Relaxed structures from a DFT study of Fe on Ge's site at the 90° Shockley partial in Ge (Fd-3m)

They can include metastable forms and reference structures, such as a clean host or a free molecule. Learned potentials proposed many of the starting structures, and made any amorphous part.

The defect in the dipole's cell (FeGe575, charge -2, net moment 4 μB), relaxed in r2SCAN:
576
Lattice="19.6782 -19.7375 0.0104 21.9969 19.7375 -0.0297 0 0 16.0607" pbc="T T T"
Ge 20.499 -16.858 0.017
Ge 22.78 -16.021 0.014
Ge 15.728 -13.577 0.013
Ge 22.692 -13.563 0.009
Ge 18.046 -12.743 0.013
Ge 24.97 -12.697 0.005
Ge 11.008 -10.307 0.017
Ge 18.02 -10.274 0.009
Ge 24.945 -10.255 0.001
Ge 20.341 -9.452 0.006
Ge 20.377 -6.988 0.006
Ge 15.731 -6.16 0.001
Ge 22.702 -6.163 0.001
Ge 29.567 -6.196 0.007
Ge 8.61 -6.146 0.009
Ge 29.649 -3.762 0.007
Ge 36.285 -3.758 0.003
Ge 15.835 -3.69 0.001
Ge 22.814 -3.7 0.001
Ge 3.823 -2.877 0.023
Ge 18.209 -2.879 0
Ge 25.148 -2.877 -0.009
Ge 18.527 -0.426 0.008
Ge 1.126 0.413 0.036
Ge 20.864 0.416 -0.011
Ge 35.5 2.796 0.006
Ge 7.673 2.918 -0.006
Ge 21.158 2.87 -0.001
Ge 14.359 3.021 0.015
Ge 30.653 3.556 0.02
Ge 23.508 3.697 -0.001
Ge 37.802 3.691 -0.004
Ge 16.662 3.768 0.001
Ge 30.656 6.062 0.013
Ge 16.72 6.205 0.004
Ge 23.614 6.16 -0.003
Ge 33 6.924 -0.007
Ge 19.027 7.01 -0.003
Ge 25.958 6.968 0
Ge 25.983 9.439 -0.003
Ge 19.043 9.459 0.001
Ge 14.454 10.274 0.021
Ge 21.348 10.285 -0.007
Ge 28.316 10.257 0.008
Ge 21.308 12.743 -0.007
Ge 28.287 12.736 -0.005
Ge 16.701 13.54 -0.008
Ge 23.614 13.565 -0.01
Ge 23.516 16.026 -0.009
Ge 18.871 16.842 -0.009
Ge 31.888 -2.826 0.056
Ge 3.492 -0.413 0.085
Ge 7.95 0.449 0.072
Ge 14.416 12.708 0.054
Ge 13.925 0.643 0.274
Fe 32.557 -0.586 0.668
Ge 11.605 0.65 1.305
Ge 11.043 3.003 1.84
Ge 12.197 -6.085 1.942
Ge 12.234 -3.579 1.874
Ge 34.691 -0.547 1.874
Ge 24.36 0.398 1.935
Ge 8.717 7.073 1.935
Ge 17.035 -16.86 2.022
Ge 19.33 -16.019 2.025
Ge 19.231 -13.561 2.018
Ge 26.125 -13.525 1.997
Ge 14.501 -12.8 2.019
Ge 21.533 -12.734 2.014
Ge 14.502 -10.303 2.011
Ge 21.503 -10.276 2.01
Ge 28.38 -10.242 1.978
Ge 16.839 -9.464 2.019
Ge 30.692 -9.479 1.998
Ge 9.839 -9.442 2.024
Ge 23.805 -9.439 2.01
Ge 30.687 -7.06 2
Ge 16.876 -6.984 2.02
Ge 23.838 -6.987 2.008
Ge 9.843 -6.931 2.012
Ge 19.221 -6.17 2.015
Ge 26.147 -6.169 1.996
Ge 5.03 -3.688 2.035
Ge 19.332 -3.702 2.018
Ge 26.253 -3.716 1.998
Ge 21.682 -2.875 2.005
Ge 28.566 -2.917 2.015
Ge 35.2 -2.941 2.036
Ge 7.353 -2.827 2.043
Ge 14.679 -2.816 1.986
Ge 28.917 -0.466 1.966
Ge 21.982 -0.42 1.988
Ge 17.494 0.424 2.036
Ge 39.355 0.411 1.989
Ge 4.263 2.887 2.015
Ge 17.721 2.882 2.012
Ge 24.672 2.853 1.991
Ge 34.165 3.515 2.007
Ge 27.071 3.631 1.983
Ge 20.044 3.706 2.008
Ge 6.508 3.769 1.98
Ge 13.272 3.901 1.995
Ge 34.162 6.036 1.997
Ge 27.137 6.116 1.994
Ge 20.147 6.164 2.004
Ge 13.299 6.307 2.007
Ge 29.501 6.911 2.033
Ge 15.608 7.042 2.011
Ge 22.468 6.994 2.002
Ge 29.508 9.417 2.012
Ge 15.607 9.47 2.02
Ge 22.498 9.457 2.003
Ge 17.899 10.291 2.006
Ge 24.821 10.279 2.001
Ge 17.853 12.735 2.004
Ge 24.791 12.747 2
Ge 20.143 13.562 2.001
Ge 27.113 13.58 2.002
Ge 20.037 16.013 1.994
Ge 22.319 16.849 1.994
Ge 22.007 19.312 2.003
Ge 32.952 -6.196 2.079
Ge 32.914 -3.75 2.09
Ge 15.18 -0.384 2.083
Ge 4.669 0.435 2.09
Ge 31.733 2.686 2.091
Ge 7.084 -0.355 2.197
Ge 31.266 0.227 2.463
Ge 11.742 -0.357 3.608
Ge 11.13 -2.765 3.909
Ge 27.699 0.355 3.916
Ge 35.834 0.358 3.861
Ge 9.887 3.857 3.861
Ge 9.874 6.281 3.918
Ge 20.508 -16.852 4.032
Ge 22.787 -16.011 4.032
Ge 15.73 -13.582 4.022
Ge 22.689 -13.56 4.022
Ge 18.048 -12.749 4.024
Ge 24.977 -12.727 4.015
Ge 11.006 -10.309 4.028
Ge 18.023 -10.283 4.021
Ge 24.94 -10.283 4.012
Ge 20.343 -9.46 4.018
Ge 27.232 -9.461 3.994
Ge 13.333 -9.431 4.008
Ge 20.378 -6.998 4.017
Ge 27.238 -7.034 4.005
Ge 13.351 -6.926 3.985
Ge 29.546 -6.294 4.006
Ge 22.698 -6.166 4.013
Ge 8.681 -6.058 4.03
Ge 15.713 -6.131 4.025
Ge 29.572 -3.889 4.017
Ge 36.319 -3.771 4.036
Ge 22.808 -3.709 4.009
Ge 15.79 -3.649 4.033
Ge 8.668 -3.535 4.023
Ge 3.794 -2.886 4.031
Ge 18.186 -2.864 4.026
Ge 25.131 -2.888 3.999
Ge 3.472 -0.421 4.037
Ge 25.374 -0.433 3.982
Ge 38.213 -0.43 3.976
Ge 1.143 0.422 4.014
Ge 20.879 0.414 4.028
Ge 28.185 2.791 4.027
Ge 35.498 2.821 3.991
Ge 14.295 2.909 3.979
Ge 21.171 2.87 4.01
Ge 7.622 3.017 4.014
Ge 16.607 3.714 4.014
Ge 23.522 3.695 3.996
Ge 37.811 3.688 3.995
Ge 16.698 6.168 4.015
Ge 23.625 6.163 4.002
Ge 32.998 6.919 4.008
Ge 19.008 6.987 4.009
Ge 25.972 6.974 3.996
Ge 12.161 7.078 4.011
Ge 19.033 9.44 4.007
Ge 12.153 9.497 4.015
Ge 26.002 9.456 4.001
Ge 14.46 10.271 4.028
Ge 21.337 10.273 4.01
Ge 28.342 10.292 4.01
Ge 14.432 12.698 4.044
Ge 21.299 12.731 4.007
Ge 28.335 12.79 4.004
Ge 16.714 13.53 4.027
Ge 23.603 13.555 4.005
Ge 23.496 16.013 4
Ge 18.89 16.847 4.007
Ge 18.505 -0.41 4.082
Ge 14.037 0.447 4.062
Ge 30.629 3.547 4.112
Ge 30.649 6.061 4.075
Ge 31.793 -2.97 4.167
Ge 8.053 0.628 4.3
Ge 31.203 -0.63 4.787
Ge 10.362 0.642 5.342
Ge 28.896 -0.642 5.783
Ge 10.924 2.984 5.869
Ge 17.02 -16.865 6.039
Ge 19.32 -16.029 6.041
Ge 19.224 -13.569 6.036
Ge 26.123 -13.51 6.037
Ge 14.551 -12.745 6.028
Ge 21.527 -12.743 6.033
Ge 14.526 -10.266 6.014
Ge 21.492 -10.286 6.029
Ge 28.387 -10.255 5.997
Ge 23.795 -9.459 6.02
Ge 30.686 -9.454 6.032
Ge 9.836 -9.447 6.035
Ge 16.858 -9.448 6.025
Ge 16.89 -6.978 6.021
Ge 23.815 -7.012 6.022
Ge 30.681 -7.033 6.037
Ge 9.842 -6.94 6.034
Ge 19.232 -6.167 6.023
Ge 26.119 -6.206 6.013
Ge 12.191 -6.092 6.009
Ge 26.179 -3.771 6.018
Ge 5.011 -3.708 6.027
Ge 19.344 -3.705 6.021
Ge 12.221 -3.588 5.984
Ge 28.478 -3.024 6.001
Ge 21.692 -2.875 6.018
Ge 35.173 -2.918 6.029
Ge 7.315 -2.823 6.019
Ge 21.987 -0.422 6.029
Ge 34.915 -0.445 5.961
Ge 24.321 0.419 6.002
Ge 39.379 0.412 5.969
Ge 4.269 2.899 6.029
Ge 17.708 2.873 6.024
Ge 24.642 2.872 6.015
Ge 13.234 3.745 5.996
Ge 20.04 3.698 6.014
Ge 27.018 3.676 6.004
Ge 34.317 3.662 6.027
Ge 6.519 3.793 6.042
Ge 27.114 6.148 6.015
Ge 34.228 6.138 6.014
Ge 13.268 6.191 6.002
Ge 20.144 6.16 6.016
Ge 8.732 7.05 5.954
Ge 15.574 6.999 6.021
Ge 22.469 6.983 6.011
Ge 29.467 6.96 6.041
Ge 15.589 9.441 6.032
Ge 22.497 9.447 6.013
Ge 29.496 9.449 6.027
Ge 17.894 10.25 6.02
Ge 24.82 10.265 6.011
Ge 17.864 12.691 6.015
Ge 24.786 12.733 6.009
Ge 20.144 13.557 6.016
Ge 27.104 13.563 6.009
Ge 20.053 16.014 6.012
Ge 22.336 16.85 6.014
Ge 22.056 19.32 6.001
Ge 32.98 -6.254 6.075
Ge 32.949 -3.832 6.119
Ge 14.633 -2.815 6.066
Ge 6.804 -0.384 6.128
Ge 4.5 0.431 6.069
Ge 17.324 0.429 6.092
Ge 31.995 2.79 6.124
Ge 14.897 -0.346 6.201
Ge 32.631 0.383 6.453
Ge 10.229 -0.389 7.62
Ge 10.85 -2.802 7.916
Ge 27.91 0.344 7.855
Ge 9.89 3.842 7.91
Ge 22.786 -16.017 8.046
Ge 15.732 -13.569 8.044
Ge 22.696 -13.559 8.04
Ge 18.05 -12.739 8.045
Ge 24.974 -12.692 8.036
Ge 11.005 -10.301 8.046
Ge 18.019 -10.272 8.04
Ge 24.949 -10.25 8.031
Ge 13.342 -9.457 8.024
Ge 20.341 -9.451 8.037
Ge 27.25 -9.43 8.005
Ge 13.375 -6.968 8.001
Ge 20.373 -6.988 8.037
Ge 27.272 -6.99 8.02
Ge 15.73 -6.16 8.031
Ge 22.697 -6.164 8.031
Ge 29.58 -6.187 8.041
Ge 8.61 -6.144 8.039
Ge 36.318 -3.792 8.015
Ge 8.527 -3.668 8.028
Ge 15.834 -3.69 8.032
Ge 22.802 -3.702 8.033
Ge 29.614 -3.74 8.046
Ge 18.207 -2.879 8.03
Ge 25.132 -2.878 8.021
Ge 18.523 -0.426 8.037
Ge 25.498 -0.429 7.961
Ge 38.345 -0.433 8
Ge 20.857 0.417 8.016
Ge 36.036 0.371 7.951
Ge 28.204 2.81 7.98
Ge 35.52 2.812 8.041
Ge 7.673 2.917 8.025
Ge 21.154 2.871 8.027
Ge 14.36 3.019 8.044
Ge 23.502 3.7 8.023
Ge 37.823 3.701 8.031
Ge 16.663 3.766 8.028
Ge 30.644 6.085 8.035
Ge 16.722 6.202 8.028
Ge 23.61 6.162 8.025
Ge 9.866 6.264 7.963
Ge 32.996 6.93 8.02
Ge 12.165 7.04 8.005
Ge 19.028 7.006 8.027
Ge 25.952 6.971 8.025
Ge 25.981 9.442 8.025
Ge 12.159 9.46 8.011
Ge 19.046 9.454 8.03
Ge 14.459 10.259 8.045
Ge 21.35 10.281 8.022
Ge 28.312 10.266 8.034
Ge 21.312 12.739 8.022
Ge 28.285 12.743 8.024
Ge 16.719 13.511 8.015
Ge 23.618 13.563 8.021
Ge 23.52 16.023 8.022
Ge 18.892 16.835 8.019
Ge 20.506 -16.856 8.051
Ge 3.827 -2.878 8.054
Ge 3.504 -0.413 8.12
Ge 1.144 0.416 8.075
Ge 7.95 0.449 8.103
Ge 30.622 3.581 8.051
Ge 14.431 12.691 8.074
Ge 31.928 -2.98 8.169
Ge 13.927 0.641 8.304
Ge 32.501 -0.641 8.718
Ge 11.606 0.648 9.334
Ge 34.798 -0.63 9.791
Ge 12.234 -3.577 9.904
Ge 11.044 3.001 9.87
Ge 19.232 -13.56 10.05
Ge 26.125 -13.527 10.028
Ge 21.534 -12.733 10.045
Ge 14.498 -10.303 10.041
Ge 21.502 -10.275 10.041
Ge 28.378 -10.247 10.009
Ge 16.837 -9.467 10.05
Ge 30.691 -9.492 10.027
Ge 23.805 -9.439 10.04
Ge 30.683 -7.074 10.033
Ge 23.834 -6.987 10.038
Ge 9.842 -6.928 10.042
Ge 19.217 -6.171 10.046
Ge 26.144 -6.168 10.029
Ge 12.196 -6.083 9.973
Ge 19.325 -3.703 10.05
Ge 26.236 -3.714 10.029
Ge 35.221 -3.024 10.048
Ge 21.673 -2.876 10.038
Ge 14.679 -2.816 10.017
Ge 21.96 -0.42 10.022
Ge 28.792 -0.449 9.976
Ge 24.328 0.407 9.971
Ge 39.369 0.414 10.033
Ge 4.265 2.886 10.047
Ge 17.721 2.883 10.043
Ge 24.656 2.86 10.02
Ge 34.166 3.518 10.038
Ge 27.051 3.645 10.014
Ge 20.044 3.705 10.04
Ge 6.509 3.768 10.011
Ge 13.273 3.898 10.025
Ge 34.154 6.042 10.024
Ge 27.127 6.127 10.022
Ge 20.146 6.163 10.037
Ge 13.3 6.303 10.037
Ge 15.611 7.033 10.038
Ge 22.467 6.993 10.034
Ge 8.716 7.068 9.965
Ge 29.502 9.432 10.036
Ge 15.612 9.459 10.046
Ge 22.497 9.456 10.035
Ge 17.903 10.283 10.037
Ge 24.821 10.278 10.032
Ge 17.861 12.726 10.039
Ge 24.792 12.745 10.033
Ge 20.149 13.557 10.032
Ge 27.113 13.58 10.034
Ge 20.045 16.008 10.03
Ge 22.325 16.846 10.027
Ge 22.019 19.31 10.038
Ge 17.042 -16.859 10.059
Ge 19.335 -16.018 10.058
Ge 14.499 -12.801 10.05
Ge 9.837 -9.438 10.055
Ge 16.873 -6.986 10.051
Ge 32.972 -6.28 10.12
Ge 5.031 -3.689 10.068
Ge 28.549 -2.913 10.063
Ge 7.354 -2.828 10.075
Ge 15.181 -0.384 10.115
Ge 4.675 0.434 10.125
Ge 17.495 0.425 10.068
Ge 31.697 2.761 10.129
Ge 29.487 6.931 10.056
Ge 32.952 -3.858 10.179
Ge 7.088 -0.355 10.23
Ge 31.085 0.348 10.414
Ge 11.742 -0.357 11.639
Ge 11.13 -2.766 11.94
Ge 35.754 0.332 11.91
Ge 9.888 3.854 11.892
Ge 9.873 6.277 11.949
Ge 24.976 -12.729 12.046
Ge 24.939 -10.285 12.043
Ge 20.34 -9.462 12.048
Ge 27.231 -9.464 12.024
Ge 13.332 -9.432 12.04
Ge 20.376 -6.999 12.047
Ge 27.236 -7.037 12.034
Ge 13.349 -6.926 12.016
Ge 29.545 -6.302 12.037
Ge 22.695 -6.166 12.044
Ge 29.572 -3.896 12.049
Ge 22.802 -3.708 12.039
Ge 25.124 -2.884 12.033
Ge 25.353 -0.425 12.012
Ge 38.17 -0.437 11.98
Ge 27.67 0.374 11.969
Ge 35.477 2.807 12.023
Ge 14.295 2.91 12.011
Ge 21.169 2.871 12.044
Ge 7.623 3.014 12.045
Ge 16.608 3.714 12.047
Ge 23.519 3.696 12.034
Ge 37.797 3.676 12.023
Ge 16.698 6.169 12.049
Ge 23.624 6.164 12.036
Ge 32.995 6.918 12.042
Ge 19.008 6.988 12.043
Ge 25.97 6.976 12.032
Ge 12.161 7.072 12.041
Ge 19.032 9.441 12.044
Ge 12.153 9.49 12.046
Ge 26.001 9.457 12.034
Ge 21.337 10.272 12.043
Ge 28.341 10.292 12.043
Ge 21.298 12.73 12.043
Ge 28.335 12.789 12.036
Ge 23.603 13.554 12.038
Ge 23.497 16.011 12.035
Ge 18.889 16.847 12.037
Ge 20.509 -16.853 12.065
Ge 22.788 -16.012 12.063
Ge 15.721 -13.592 12.053
Ge 22.689 -13.561 12.053
Ge 18.042 -12.755 12.054
Ge 11.004 -10.309 12.057
Ge 18.019 -10.287 12.051
Ge 8.681 -6.058 12.062
Ge 15.712 -6.132 12.057
Ge 36.319 -3.77 12.091
Ge 15.789 -3.649 12.065
Ge 8.669 -3.536 12.055
Ge 3.795 -2.887 12.064
Ge 18.183 -2.863 12.06
Ge 3.473 -0.423 12.07
Ge 18.503 -0.409 12.118
Ge 1.144 0.421 12.052
Ge 14.036 0.447 12.093
Ge 20.876 0.415 12.068
Ge 28.164 2.812 12.056
Ge 30.634 6.09 12.092
Ge 14.469 10.24 12.06
Ge 14.449 12.657 12.092
Ge 16.715 13.527 12.056
Ge 31.806 -3.007 12.197
Ge 30.599 3.595 12.157
Ge 8.055 0.626 12.332
Ge 31.256 -0.64 12.696
Ge 10.363 0.641 13.375
Ge 28.942 -0.655 13.765
Ge 10.925 2.983 13.901
Ge 14.525 -10.27 14.044
Ge 28.383 -10.261 14.026
Ge 23.793 -9.459 14.05
Ge 26.12 -6.204 14.042
Ge 12.19 -6.093 14.04
Ge 26.187 -3.767 14.041
Ge 12.22 -3.589 14.015
Ge 28.491 -3.032 14.039
Ge 34.811 -0.455 14.013
Ge 39.332 0.403 13.996
Ge 13.234 3.747 14.027
Ge 20.041 3.698 14.049
Ge 34.223 6.124 14.046
Ge 13.268 6.192 14.035
Ge 20.144 6.161 14.049
Ge 8.73 7.045 13.984
Ge 22.47 6.983 14.046
Ge 22.497 9.447 14.047
Ge 24.821 10.264 14.044
Ge 24.785 12.732 14.042
Ge 20.139 13.561 14.048
Ge 27.104 13.561 14.042
Ge 22.329 16.852 14.044
Ge 22.026 19.319 14.022
Ge 17.006 -16.869 14.068
Ge 19.31 -16.034 14.069
Ge 19.219 -13.573 14.066
Ge 26.121 -13.513 14.068
Ge 14.544 -12.75 14.06
Ge 21.523 -12.746 14.062
Ge 21.49 -10.288 14.059
Ge 30.681 -9.463 14.06
Ge 9.837 -9.45 14.068
Ge 16.857 -9.449 14.056
Ge 16.891 -6.979 14.052
Ge 23.816 -7.011 14.051
Ge 30.676 -7.045 14.068
Ge 9.842 -6.943 14.065
Ge 32.976 -6.277 14.096
Ge 19.233 -6.167 14.054
Ge 5.011 -3.71 14.06
Ge 19.346 -3.705 14.053
Ge 21.694 -2.874 14.052
Ge 35.135 -2.916 14.063
Ge 7.314 -2.824 14.051
Ge 14.632 -2.815 14.098
Ge 21.999 -0.421 14.066
Ge 4.5 0.43 14.101
Ge 17.322 0.43 14.126
Ge 24.34 0.416 14.053
Ge 31.967 2.766 14.108
Ge 4.268 2.897 14.06
Ge 17.707 2.875 14.057
Ge 24.645 2.871 14.051
Ge 34.288 3.647 14.059
Ge 27.02 3.674 14.054
Ge 6.518 3.79 14.072
Ge 27.116 6.147 14.051
Ge 15.574 6.998 14.057
Ge 29.471 6.954 14.084
Ge 15.589 9.439 14.075
Ge 29.497 9.443 14.059
Ge 17.89 10.26 14.054
Ge 17.855 12.705 14.059
Ge 20.044 16.019 14.051
Ge 32.923 -3.867 14.172
Ge 6.804 -0.384 14.159
Ge 14.895 -0.346 14.233
Ge 32.508 0.355 14.497
Ge 10.229 -0.39 15.652
Ge 10.85 -2.803 15.947
Ge 28.004 0.321 15.894
Ge 9.889 3.844 15.941
Ge 27.244 -9.437 16.034
Ge 13.377 -6.97 16.031
Ge 27.266 -7 16.048
Ge 25.562 -0.435 15.994
Ge 38.288 -0.43 16.028
Ge 35.956 0.343 16.021
Ge 28.235 2.795 16.012
Ge 9.866 6.266 15.994
Ge 12.164 7.043 16.037
Ge 12.157 9.465 16.043
Ge 13.343 -9.459 16.055
Ge 8.526 -3.669 16.059
